Calculated properties

low-cristobalite SiO2(101) with 4.9 single silanol groups per square nanometre, reaction O-Hf(NEtMe)3* + NH2 → O-Hf(NEtMe)2(NMeCHMe)* + NH3 (hydrogen abstraction by a radical; following O-H* + Hf(NEtMe)4 → O-Hf(NEtMe)3* + HNEtMe; the grafted Hf is bonded to one O and one OH of the surface), 1.63 nm² surface cell by ωB97M-V//r2SCAN+rVV10 (remark: not checked against measurements; no saddle was found) => overall barrier height, largest energy difference between any state and a later, higher one, counting desorption 0.13 eV